| formula | symmetry | case | theory | result |
|---|---|---|---|---|
| MgGa2Te4 | R-3m | I substituting for Te (3-fold site), 25% I | optB88-vdW | calculated HOMO-LUMO energy gap ΔEHL 0.000 eV; calculated maximum bandgap in the neighbourhood of the Fermi energy 0.240 eV |
| KC2N2I | C2/m | point defect Va_N^0, cell size N_atoms = 24 | hybrid DFT (HSE06) | calculated HOMO-LUMO energy gap ΔEHL 1.693 eV; net spin magnetization integrated over the cell 1 μ_B; largest single-site spin moment (m_max) 0.610 μ_B |
| rutile magnesium fluoride | - | point defect O_F, with 12.5% oxygen | WC | calculated HOMO-LUMO energy gap ΔEHL 0.970 eV |
| chalcopyrite cadmium silicon arsenide | - | point defect W_Cd, site fraction 1/8 | DD-RSH-CAM | calculated HOMO-LUMO energy gap ΔEHL 0.742 eV |